Simulation summary

ordered HfSe1.5Te0.5 (Cm), at 8 GPa
functional: r²SCAN+D3(BJ)
density of states within about 0.2 eV of the Fermi energy: 0.110 states/eV per atom

AuNi2Si (P4/mmm)
functional: SCAN
density of states within about 0.2 eV of the Fermi energy: 0.673 states/eV per atom
mean magnitude of the group velocity on the Fermi surface: 3.443 10⁵ m/s

SnHgCu2Se2Te2 (Fmm2), +1% axial strain along [010] at fixed cross-section
functional: r²SCAN+SOC
density of states within about 0.2 eV of the Fermi energy: 0.072 states/eV per atom

In4AsP3 (Pm-3m), +2% uniaxial strain along [110], other dimensions held
functional: LDA
density of states within about 0.2 eV of the Fermi energy: 0.595 states/eV per atom

Ni3Al2As (R-3m)
functional: HSE
remark: doubtful: the average over energy may be far from the value at the Fermi level itself, and can even change the other way
density of states within about 0.2 eV of the Fermi energy: 0.257 states/eV per atom

ZrTe2 (R-3m)
functional: HSE06+D3(BJ)
density of states within about 0.2 eV of the Fermi energy: 0.202 states/eV per atom
mean magnitude of the group velocity on the Fermi surface: 5.924 10⁵ m/s

CrNb5 (P4/mmm)
functional: PBEsol+SOC
density of states within about 0.2 eV of the Fermi energy: 1.333 states/eV per atom

Ge3PbC4 (Pm)
functional: r²SCAN
density of states within about 0.2 eV of the Fermi energy: 0.197 states/eV per atom